We ran r2SCAN on Pd3Au2Al4 (C2/m) and found that its maximum ρλ over the transport axes is 15.1 ×10⁻¹⁶ Ω m². We ran r²SCAN+rVV10 on Y<sub>2</sub>SnS<sub>4</sub> (C2/m) and found that its m<sub>h</sub> at 7° to the (100) plane normal is 0.38 m_e, its effective mass of holes in the b direction is 0.90 m_e and its hole effective mass at 7° from the c axis is 0.94 m_e.